Simulation summary

Q: What does r2SCAN+rVV10 give for the (012) facet of MnIrBi4 (P21212)?
A: The surface energy is 0.79 J/m^2.